{"formula": "Hf₃FeRu₄", "sg": "P4/mmm, no. 123", "xc": "r2SCAN", "plasma frequency [eV]": 4.33, "rms Fermi velocity ⟨v_F²⟩^(1/2) [×10⁵ m/s]": 6.74, "ρλ [×10⁻¹⁶ Ω m²]": 18.7, "lowest plasma frequency ωp [eV]": 3.95, "largest principal value of ωp [eV]": 4.50, "resistivity × MFP along the best axis [×10⁻¹⁶ Ω m²]": 17.2}
{"formula": "Ba₃P₂O", "sg": "Pbam, no. 55", "xc": "r2SCAN+rVV10", "elastic shear modulus [GPa]": 23.5, "Young's modulus E [GPa]": 60.0, "Poisson's ratio (μ)": 0.28, "density [g/cm^3]": 5.10, "bulk modulus B [GPa]": 42.3, "Ranganathan–Ostoja-Starzewski anisotropy index": 0.71}